Computed values

alpha-cristobalite SiO<sub>2</sub> (101) surface carrying 4.9 × 10¹⁴ single silanols/cm², band of the O-H stretch of weakly hydrogen-bonded OH bonded to Si (the lower in wavenumber of 2 such; one mode per cell) at the reacting site before the step O-HfI3* + H2S → O-HfI2(SH)* + HI (earlier: HfI4 binds at O-H and loses I as HI), 1.6 nm² cell
functional: r²SCAN+rVV10
remark: such values missed their lab check in r2SCAN+rVV10; rough for a hydrogen-bonded group
ν<sub>anh</sub> (Morse estimate): 3393 1/cm

(001) facet of monoclinic ZrO<sub>2</sub> hydroxylated to 7.5 bridging OH sites per nm², band of the O-H stretch of hydrogen-bonded OH bonded to two Zr (the lower in wavenumber of 2 such; one mode per cell) at the reacting site after the step O-H* + MoO2Cl2 → O-MoO2Cl* + HCl, 1.1 nm² cell
functional: r²SCAN+rVV10
remark: such values missed their lab check in r2SCAN+rVV10; the product may have lower forms; rough for a hydrogen-bonded group
ν<sub>anh</sub> (Morse estimate): 2916 1/cm

(10-10) surface of AlN with one NH<sub>2</sub> group bonded to each outermost aluminum and one hydrogen atom to each outermost nitrogen, band of the N-H stretch of weakly hydrogen-bonded NH bonded to Al and Hf (one mode per cell) at the reacting site after the step N-H* + Hf(NEtMe)4 → N-Hf(NEtMe)3* + HNEtMe, 0.9 nm² cell
functional: r²SCAN+rVV10
remark: noisy force constants; the product may have lower forms; rough for a hydrogen-bonded group
ν<sub>anh</sub> (Morse estimate): 3243 1/cm

zincblende ZnS(110) surface with one H<sub>2</sub>S adsorbed per surface Zn atom and 1/3 of the molecules dissociated to SH + H, band of the S-H stretch of weakly hydrogen-bonded SH2 bonded to Zn (the highest in wavenumber of 3 such; one mode per cell) at the reacting site before the step S-H* + SiMe3(NMe2) → S-SiMe3* + HNMe2, 1.2 nm² cell
functional: r²SCAN+rVV10
remark: rough for a hydrogen-bonded group
ν<sub>anh</sub> (Morse estimate): 2300 1/cm

hydroxylated monoclinic HfO2(-111), with 2.3 terminal OH and 2.3 bridging OH per nm², band of the O-H stretch of weakly hydrogen-bonded OH bonded to Hf (2 modes per cell) at the reacting site after the step Mo(CO)6 → Mo(CO)5* + CO, 1.3 nm² cell
functional: r²SCAN+rVV10
remark: such values missed their lab check in r2SCAN+rVV10; the product may have lower forms; rough for a hydrogen-bonded group
ν<sub>anh</sub> (Morse estimate): 3615 1/cm

β-Si<sub>3</sub>N<sub>4</sub>(0001) functionalized with NH<sub>2</sub> at 6.0/nm² and NH at 6.0/nm², band of the symmetric N-H stretch of weakly hydrogen-bonded NH2 bonded to Si (2 modes per cell) at the reacting site after the step N-MoF5* + NH3 → N-MoF4(NH2)* + HF (earlier: MoF6 binds at N-H and loses F as HF; one surface proton had also moved), 1.5 nm² cell
functional: r²SCAN+rVV10
remark: such values missed their lab check in r2SCAN+rVV10; the product may have lower forms; rough for a hydrogen-bonded group
ν<sub>anh</sub> (Morse estimate): 3343 1/cm

hydroxylated MgO(111) with 13.1 bridging OH groups per nm², band of the O-H stretch of hydrogen-bonded OH bonded to three Mg (the higher in wavenumber of 2 such; one mode per cell) at the reacting site after the step O-H* + Hf(NMe2)4 → O-Hf(NMe2)3* + HNMe2, 0.9 nm² cell
functional: r²SCAN+rVV10
remark: such values missed their lab check in r2SCAN+rVV10; the product may have lower forms; rough for a hydrogen-bonded group
ν<sub>anh</sub> (Morse estimate): 3398 1/cm